Q: What does RPBE//r2SCAN+rVV10 give for the removal of one surface atom as LaBr3(g) on (0001) face of hexagonal La2O3, initially bare, after each of 3.3 O per nm² is replaced by 2 Br (in-plane supercell area: 1.20 nm2) (remark: not checked against measurements; a rebuilt layer, which a real surface needn't reach; an upper bound)?
A: The removal energy (at the easiest site found, with any ligands taken from the surface) is 3.26 eV.